Computed values

Formula	Symmetry	Case	Theory	²⁷Al CQ [MHz]	Spin density integrated over the atom's Voronoi cell [electrons]
aluminum nitride	-	H interstitial adjacent to Zn replacing Al (H_i–Zn_Al), charge +1, spin 1/2, about Cs symmetry, nucleus: Al with 4 N at 1.86 to 1.94 Å, 1.94 Å from the atom with the most spin	DD-PBE0 on HSE06 geometries	7.88	0.000
alpha-Al2O3	R-3c	Be on Al's site, charge 0, spin 1/2, about C1 symmetry, nucleus: Al with 6 O at 1.82 to 1.97 Å, 1.87 Å from the atom with the most spin	PBEsol on HSE06 geometries	-2.36	-0.004